Calculated properties

At the CCSD(T)//ωB97X-D3(BJ) level, the gas-phase dissociative ionization e⁻ + TaEtCl4 → TaCl4 + C2H5⁺ + 2 e⁻ (remark: not checked against measurements) shows a thermochemical threshold at 0 K of 10.35 eV.
According to B2GP-PLYP-D3(BJ)//ωB97X-D3(BJ), the gas-phase dissociative electron attachment e⁻ + Y(NH2)(NMe2)2 → Y(NH2)(NMe2)⁻ + NMe2 (remark: not checked against measurements) has a thermochemical threshold at 0 K of 2.88 eV.
At the CCSD(T)//ωB97X-D3(BJ) level, the gas-phase ion-pair formation e⁻ + CuH(vtms) → CuH⁻ + SiMe3(vinyl)⁺ + e⁻ (vtms: vinyltrimethylsilane) (remark: not checked against measurements) shows a thermochemical threshold at 0 K of 10.31 eV.
At the CCSD(T)//ωB97X-D3(BJ) level, the gas-phase ion-pair formation e⁻ + Me2S → SMe⁺ (rearranged) + CH3⁻ + e⁻ (parent molecule: dimethyl sulfide) (remark: not checked against measurements) shows a thermochemical threshold at 0 K of 10.89 eV.
According to PBE0-D3(BJ)//ωB97X-D3(BJ), the gas-phase dissociative ionization e⁻ + SbMe2(NEtMe) → SbMe2 + NEtMe⁺ (rearranged) + 2 e⁻ (remark: not checked against measurements) has a thermochemical threshold at 0 K of 7.37 eV.
According to ωB97M-V//ωB97X-D3(BJ), the gas-phase dissociative electron attachment e⁻ + Pt(OH)(dmap) → Pt(OH)⁻ + dmap (dmap: 1-dimethylamino-2-propoxo) (remark: not checked against measurements) has a thermochemical threshold at 0 K of 2.36 eV.
According to PBE0-D3(BJ)//ωB97X-D3(BJ), the gas-phase dissociative electron attachment e⁻ + Cr(CO)5(NH3) → Cr(CO)5⁻ + NH3 (remark: not checked against measurements) has a thermochemical threshold at 0 K of -0.99 eV.
At the ωB97M-V//ωB97X-D3(BJ) level, the gas-phase dissociative ionization e⁻ + SbH(iPr)2 → SbH(iPr)⁺ (rearranged) + iPr + 2 e⁻ (remark: not checked against measurements) shows a thermochemical threshold at 0 K of 9.76 eV.
At the PBE0-D3(BJ)//ωB97X-D3(BJ) level, the gas-phase dissociative ionization e⁻ + WCl5(OtBu) → WCl5 + OtBu⁺ (rearranged) + 2 e⁻ (remark: not checked against measurements) shows a thermochemical threshold at 0 K of 8.84 eV.
According to B2GP-PLYP-D3(BJ)//ωB97X-D3(BJ), the gas-phase dissociative electron attachment e⁻ + VEt4 → VEt3 + C2H5⁻ (remark: not checked against measurements) has a thermochemical threshold at 0 K of 2.51 eV.
According to ωB97M-V//ωB97X-D3(BJ), the gas-phase dissociative ionization e⁻ + InCl2(iPr-amd) → InCl(iPr-amd)⁺ + Cl + 2 e⁻ (iPr-amd: N,N'-diisopropylacetamidinato) (remark: not checked against measurements) has a thermochemical threshold at 0 K of 10.32 eV.
At the r2SCAN-D4//ωB97X-D3(BJ) level, the gas-phase ion-pair formation e⁻ + LaCp2H → LaCp2⁺ + H⁻ + e⁻ (remark: not checked against measurements) shows a thermochemical threshold at 0 K of 6.80 eV.
According to ωB97M-V//ωB97X-D3(BJ), the gas-phase ion-pair formation e⁻ + SiH(NMe2)3 → SiH(NMe2)2⁻ + NMe2⁺ (rearranged) + e⁻ (remark: not checked against measurements) has a thermochemical threshold at 0 K of 8.83 eV.
At the ωB97M-V//ωB97X-D3(BJ) level, the gas-phase reaction e + AsH2(NiPr2) → AsH(NiPr2) + H⁺ + 2e (remark: not checked against measurements) shows a thermochemical threshold at 0 K of 16.20 eV.
According to r2SCAN-D4//ωB97X-D3(BJ), the gas-phase dissociative ionization e⁻ + CoH(cod) → Co(cod) + H⁺ + 2 e⁻ (cod: 1,5-cyclooctadiene) (remark: not checked against measurements; a ground state's spin is unsure) has a thermochemical threshold at 0 K of 16.11 eV.
At the ωB97M-V//ωB97X-D3(BJ) level, the gas-phase ion-pair formation e⁻ + SiF2(NMe2) → SiF2⁻ + NMe2⁺ (rearranged) + e⁻ (remark: not checked against measurements) shows a thermochemical threshold at 0 K of 7.41 eV.
According to CCSD(T)//ωB97X-D3(BJ), the gas-phase dissociative ionization e⁻ + ZrF4(AsH3) → ZrF4 + AsH3⁺ + 2 e⁻ (remark: not checked against measurements) has a thermochemical threshold at 0 K of 9.98 eV.
At the ωB97M-V//ωB97X-D3(BJ) level, the gas-phase dissociative ionization e⁻ + Ni(OH)(iPr-amd) → Ni(OH)⁺ + iPr-amd + 2 e⁻ (iPr-amd: N,N'-diisopropylacetamidinato) (remark: not checked against measurements) shows a thermochemical threshold at 0 K of 12.08 eV.
According to CCSD(T)//ωB97X-D3(BJ), the gas-phase dissociative electron attachment e⁻ + MgCp(vinyl) → Mg(vinyl) + Cp⁻ (remark: not checked against measurements) has a thermochemical threshold at 0 K of 1.92 eV.
According to B2GP-PLYP-D3(BJ)//ωB97X-D3(BJ), the gas-phase ion-pair formation e⁻ + NbF4(NHtBu) → NbF4⁻ + NHtBu⁺ (rearranged) + e⁻ (remark: not checked against measurements) has a thermochemical threshold at 0 K of 6.81 eV.
According to r2SCAN-D4//ωB97X-D3(BJ), the gas-phase dissociative ionization e⁻ + SnCl2(NMe2)2 → SnCl2(NMe2) + NMe2⁺ (rearranged) + 2 e⁻ (remark: not checked against measurements) has a thermochemical threshold at 0 K of 7.71 eV.
At the ωB97M-V//ωB97X-D3(BJ) level, the gas-phase dissociative electron attachment e⁻ + Ni(OH)(iPr-amd) → Ni(OH)⁻ + iPr-amd (iPr-amd: N,N'-diisopropylacetamidinato) (remark: not checked against measurements; a ground state's spin is unsure) shows a thermochemical threshold at 0 K of 2.75 eV.
At the CCSD(T)//ωB97X-D3(BJ) level, the gas-phase ion-pair formation e⁻ + Nb(NtBu)Cl → Nb(NtBu)⁺ + Cl⁻ + e⁻ (remark: not checked against measurements; some of this molecule's thresholds have a large triples correction) shows a thermochemical threshold at 0 K of 7.69 eV.
At the B2GP-PLYP-D3(BJ)//ωB97X-D3(BJ) level, the gas-phase ion-pair formation e⁻ + Ru(NMe2)3 → Ru(NMe2)2⁻ + NMe2⁺ (rearranged) + e⁻ (remark: not checked against measurements; a ground state's spin is unsure) shows a thermochemical threshold at 0 K of 8.07 eV.